Simulation summary

DFT (r2SCAN) run on La₂SiH₂ (P-3m1) finished: theoretical density = 4.60 g/cm^3, ΔE vs. competing phases = 130 meV atom⁻¹, electronic density of states at the Fermi level N(EF) = 0.25 per eV per atom
r2SCAN+rVV10 run on KSb₄O₆Br (P6/mmm) finished: theoretical density = 4.46 g/cm^3, ΔE vs. competing phases = 82 meV atom⁻¹, cohesive energy Ec = 4.01 eV per atom
DFT (r2SCAN) run on LaIr2Ge2 (P4/nmm) finished: theoretical density = 11.87 g/cm^3, ΔE vs. competing phases = -62 meV atom⁻¹, cohesive energy Ec = 6.06 eV per atom, electronic density of states at the Fermi level N(EF) = 0.52 per eV per atom
DFT (r2SCAN) run on BiTaBrF7 (P1) finished: theoretical density = 5.65 g/cm^3, ΔE vs. competing phases = 33 meV atom⁻¹, cohesive energy Ec = 4.63 eV per atom